DFT results

Calculations on the reaction SiH2I2(g) → SiH2I* + I* (dissociative adsorption; SiH2I goes to the Si rest atom and I to the Si adatom) at an adatom and the nearest rest atom (bare Si and bare Si) on bare Si(111)-(2×2) surface with adatoms (1.54 nm² cell) with transition-state theory on rev-vdW-DF2//r²SCAN+rVV10 (remark: r2SCAN+rVV10 missed its lab check on barriers) yield a log10 k_ads→TS (k in s⁻¹) at 800 °C of 10.9 and a log10 k_ads→TS (k in s⁻¹) at 1000 °C of 11.1.

Calculations on the etch step (*O)3Si(OH) + HF(g) + HF(g) → (*O)3SiF + HF(g) + H2O(g) (HF replacing OH, with a second HF as the proton's relay) on hydroxylated α-cristobalite SiO₂(101) surface with a single-silanol density of 4.9 OH/nm² (1.63 nm² cell) with transition-state theory on ωB97M-V//r²SCAN+rVV10 (remark: r2SCAN+rVV10 missed its lab check on barriers) yield a log10 k_ads→TS (s⁻¹) at 25 °C, adsorbed state as reactant of -4.8, a log10 k_ads→TS (s⁻¹) at 250 °C, adsorbed state as reactant of 2.2 and a log10 k_ads→TS (s⁻¹) at 600 °C, adsorbed state as reactant of 5.9.